Calculated properties

Pb2ZrSnS6 [Cm]
functional: PBEsol
remark: doubtful
hole mass (harmonic mean over directions): 0.610 m_e

pyrite-type CdSe2, (001) in-plane biaxial strain of +2%, no out-of-plane cell relaxation
functional: PBE
hole mass (harmonic mean over directions): 0.430 m_e

ordered ZnS0.5Se0.5 [P3m1], biaxial ε∥ = +2%, (0001) plane
functional: PBE
strain normal to the (0001) plane: -1.127 %

Zr3VN4 [Pm-3m], biaxial ε∥ = -0.5%, (001) plane
functional: PBE
density: 6.896 g/cm³
mean distance to the nearest neighbour: 2.249 Å
shortest distance from V to its first shell of neighbours: 2.249 Å
longest distance from V to its first shell of neighbours: 2.265 Å
strain normal to the (001) plane: 0.199 %